Q: What does r2SCAN meta-GGA give for RhAu3Zn6 [P2_1/m]?
A: The ⟨q_Bader⟩(Rh) is -0.69 e, the ⟨q_Bader⟩(Au) is -0.64 e and the ⟨q_Bader⟩(Zn) is 0.44 e.

Task: estimate the HSE06 hybrid DFT result for Ti5CN4 [R-3m].
Answer: calculated energy gap 0.00 eV

Q: What does r2SCAN+rVV10 give for Lu2BiGaS6 [P2_1/m]?
A: The ⟨q_Bader⟩(Lu) is 1.99 e, the ⟨q_Bader⟩(Bi) is 1.37 e, the ⟨q_Bader⟩(Ga) is 1.32 e and the ⟨q_Bader⟩(S) is -1.11 e.

Task: estimate the r2SCAN meta-GGA result for La2Au6In [P-3m1].
Answer: number of electrons in occupied 5d states per La atom 2.1, centre of gravity of the occupied La 5d states with respect to the Fermi energy -3.04 eV, number of electrons in occupied 4f states per La atom 0.2, centre of gravity of the occupied La 4f states with respect to the Fermi energy -2.46 eV, number of electrons in occupied 5d states per Au atom 9.6 and centre of gravity of the occupied Au 5d states with respect to the Fermi energy -4.62 eV

Q: What does r2SCAN meta-GGA give for LaYGa2 [P4/mmm]?
A: The unscreened free-carrier plasma energy ħω_p is 3.87 eV, the lowest of the three principal unscreened plasma energies is 3.04 eV, the lowest volume plasmon energy Ep is 13.03 eV, the plasmonic FOM (−Re ε/Im ε) at 633 nm is 0.12, the solar-weighted absorptance of an optically thick sample is 38 % and the fraction of daylight transmitted by a 10-nm-thick film is 17 %.

Q: What does r2SCAN meta-GGA give for Y2Pd5Pt [Pbam]?
A: The σ_abs/V for a small spherical nanoparticle in water at λ = 400–700 nm is 8.1 μm²/μm³ and the σ_abs/V for a small spherical nanoparticle in water at λ = 700–1350 nm is 6.1 μm²/μm³.

Task: estimate the r2SCAN meta-GGA result for CaNi2AsP [I4mm].
Answer: Ca 3d PDOS at EF (states/eV/Ca atom) 0.24, Ni 3d PDOS at EF (states/eV/Ni atom) 0.59, As 4s PDOS at EF (states/eV/As atom) 0.033, As 4p PDOS at EF (states/eV/As atom) 0.29 and P 3p PDOS at EF (states/eV/P atom) 0.27

Q: What does r2SCAN meta-GGA give for La12SnGe4S28 [P1]?
A: The electron m* at 21° relative to [111] is 2.5 m0, the electron m* at 19° relative to [1−1−1] is 2.7 m0 and the electron effective mass at 9° from the b axis is 7.3 m0.

Task: estimate the r2SCAN+rVV10 result for luneburgite Mg3[BPO4(OH)3]2·6H2O.
Answer: minimum hydrogen–oxygen bond distance d_min 0.98 Å, minimum boron–oxygen bond distance d_min 1.44 Å, minimum phosphorus–oxygen bond distance d_min 1.52 Å and minimum magnesium–oxygen bond distance d_min 2.00 Å

Q: What does r2SCAN meta-GGA give for Zn(H2PO2)2·H2O [P2_1/c]?
A: The ⟨q_Bader⟩(Zn) is 1.47 e, the ⟨q_Bader⟩(H) is -0.17 e, the ⟨q_Bader⟩(P) is 3.43 e and the ⟨q_Bader⟩(O) is -1.46 e.

Task: estimate the r2SCAN + SOC result for BaSeS3 [Pnma].
Answer: VB spin splitting 0.00 meV, VB spin-splitting coefficient α 0.00 eV Å, spin splitting ΔCB 0.00 meV and spin-splitting strength α in the conduction band 0.00 eV Å

Task: estimate the r2SCAN meta-GGA result for Ba2PbAmO6 [P-1].
Answer: number of electrons in occupied 5p states per Ba atom 5.9, VBM-referenced center of mass of the occupied Ba 5p partial DOS -12.09 eV, number of electrons in occupied 6s states per Pb atom 1.0, VBM-referenced center of mass of the occupied Pb 6s partial DOS -7.97 eV, number of electrons in occupied 6p states per Pb atom 0.9 and VBM-referenced center of mass of the occupied Pb 6p partial DOS -4.52 eV